Calculated properties

| formula | space group | system | method | remark | classical activation energy for hole capture at charge +1, from the CC diagram [eV] |
|---|---|---|---|---|---|
| 4H-SiC | P63mc | nearest-neighbor H_i–P_Si pair, at the k site of the Si sublattice, magnetization 0 μB (charge state +2) and 1 μB (charge state +1), metastable geometry in charge state +1 | DFT (r2SCAN) | one charge is never the lowest (negative U); it has rearranged away from the named sites; the pair isn't bound at some charges; one vibration describes it poorly; such barriers missed their lab check, and real ones can be far lower | 1.34 |